| Crystal | Symmetry | System | Functional | Remark | Result |
|---|---|---|---|---|---|
| Zr2Pd9Zn | P4/mmm | Ti_Zr center, 1-in-4 replacement | DFT (PBEsol) | - | DOS near EF (about ±0.4 eV) 0.537 states/eV per atom |
| Li2TaO3 | C2/m | (010) surface, 4.4 Å thick | WC | doubtful: it includes the strain energy of another functional's geometry | surface energy 2.04 J/m^2 |
| TiTa4NbGe3 | R3 | - | r2SCAN meta-GGA | - | DOS near EF (about ±0.4 eV) 0.474 states/eV per atom; highest phonon frequency at q = 0 for the cell used in the calculation 279.6 1/cm |
| TaCoGe | F-43m | Ir_Co center, 1-in-8 replacement | BEEF-vdW | - | substitution energy E_sub -0.05 eV |